We ran WC on Cs substituting for Ba (6-fold site) in Ba3SeO6 [R-3] (1 in 9) and found that its net spin moment of the cell is 0.983 μB and its largest spin moment on one atom is 0.080 μB. We ran WC on the neutral Na vacancy (VNa) in BiNaO6Ti2 [P4mm] (40 atoms/cell) (remark: doubtful) and found that its net spin moment of the cell is 0.176 μB and its largest spin moment on one atom is 0.014 μB. When a neutral Br vacancy (14-fold site) in Cs3Li2Br5 [Imm2] (30-atom cell) is calculated with r2SCAN+rVV10, the net spin moment of the cell is 1 μB and the largest spin moment on one atom is 0.046 μB. We ran mBEEF on an As substitutional on Se (AsSe) in Mg4SeTe3 [R3m] (1/4 substitution) and found that its net spin moment of the cell is 1 μB and its largest spin moment on one atom is 0.304 μB. We ran DFT (PBEsol) on the neutral In vacancy (VIn) (site 2 of 2) in CdIn2Se4 [I-42m] (28 atoms/cell) and found that its net spin moment of the cell is 1 μB and its largest spin moment on one atom is 0.215 μB. When a Te substitutional on Ta (TeTa) in orthorhombic LaO4Ta (25% Te-doped) is calculated with SCAN+rVV10, the net spin moment of the cell is 1 μB and the largest spin moment on one atom is 0.218 μB. When a neutral As antisite on the Ga site (AsGa) (site 2 of 3) in AsGa3In3P5 [Pm] (24 atoms/cell) is calculated with TPSS, the net spin moment of the cell is 0.001 μB and the largest spin moment on one atom is 0.000 μB. When the neutral P vacancy (VP) in Al2Cs2O9P2 [P-1] (45 atoms/cell) is calculated with DFT (r2SCAN), the net spin moment of the cell is 1 μB and the largest spin moment on one atom is 0.580 μB. We ran DFT (r2SCAN) on an In substitutional on Hg (InHg) in CuF5Hg [P-1] (1/4 substitution) and found that its net spin moment of the cell is 1 μB and its largest spin moment on one atom is 1.095 μB. We ran HSE12s on a neutral O vacancy in AmO2 [Fm-3m] (24-atom cell) and found that its net spin moment of the cell is 42 μB and its largest spin moment on one atom is 5.050 μB. When a vanadium substitutional on La in rhombohedral AlLaO3 [R-3c] (1/8 substitution) is calculated with DFT (PBEsol), the net spin moment of the cell is 2 μB and the largest spin moment on one atom is 1.571 μB. When a H substitutional on O (HO) (site 3 of 4) in BaO4Te [P21/c] (1/32 substitution) is calculated with r2SCAN+D3(BJ)-ATM, the net spin moment of the cell is 1 μB and the largest spin moment on one atom is 0.183 μB. We ran AK13 on the neutral Cd vacancy (VCd) (site 3 of 5) in Cd5MgS6 [P3m1] (48 atoms/cell) and found that its net spin moment of the cell is 1.926 μB and its largest spin moment on one atom is 0.315 μB. When a neutral Na antisite on the Mg site (NaMg) in KMg2NaP2 [P4mm] (24 atoms/cell) is calculated with DFT (PBEsol), the net spin moment of the cell is 0.999 μB and the largest spin moment on one atom is 0.152 μB. We ran BLYP+D3 on a N substitutional on O (NO) (site 2 of 2) in ClH2LuO2 [Pnma] (6.25% N-doped) and found that its net spin moment of the cell is 1 μB and its largest spin moment on one atom is 0.663 μB. We ran DFT (r2SCAN) on the neutral Ir vacancy (VIr) in IrYZn4 [F-43m] (24 atoms/cell) (remark: doubtful) and found that its net spin moment of the cell is 1 μB. When a neutral Y antisite on the Bi site (YBi) in BiNiY [I-4m2] (biaxial ε_∥ = +2% on (001), 24 atoms/cell) is calculated with DFT (LDA) (remark: doubtful: the moment doesn't fit the electron count, so bands are partly filled on this k-mesh), the net spin moment of the cell is 0.621 μB and the largest spin moment on one atom is 0.046 μB. We ran HLE17 on an Al substitutional on Mg (AlMg) in MgO2 [Pa-3] (1/16 substitution) and found that its net spin moment of the cell is 0.975 μB and its largest spin moment on one atom is 0.074 μB. When a Sc substitutional on Sn (ScSn) in Cd2O4Sn [Pbam] (1/4 substitution) is calculated with r2SCAN+D3(BJ), the net spin moment of the cell is 1 μB and the largest spin moment on one atom is 0.138 μB. When a neutral Rb vacancy (10-fold site) in Rb5CoTeO2 [P4/mmm] (36-atom cell) is calculated with hybrid DFT (HSE06), the net spin moment of the cell is 9 μB. We ran r2SCAN+D3(BJ) on a Ta substitutional on Al (TaAl) in CaTi2O4-type Al2MgO4 (1/12 substitution) and found that its net spin moment of the cell is 2 μB and its largest spin moment on one atom is 0.867 μB. When a Fe substitutional on Pt (FePt) in 1T-PtS2 [P-3m1] (16.7% Fe-doped) is calculated with DFT (LDA) (remark: doubtful: the moment doesn't fit the electron count, so bands are partly filled on this k-mesh), the net spin moment of the cell is 1.525 μB and the largest spin moment on one atom is 1.244 μB. When Fe substituting for Sn (site 2 of 2) in HgZnSn2Sb4 [I-4] (1 in 8) is calculated with DFT (r2SCAN), the net spin moment of the cell is 4 μB and the largest spin moment on one atom is 3.421 μB. We ran vdW-DF-C09 on a K substitutional on Sr (KSr) in åkermanite-type CuO7Si2Sr2 (1/8 substitution) (remark: doubtful: the moment doesn't fit the electron count, so bands are partly filled on this k-mesh) and found that its net spin moment of the cell is 4.546 μB and its largest spin moment on one atom is 0.634 μB.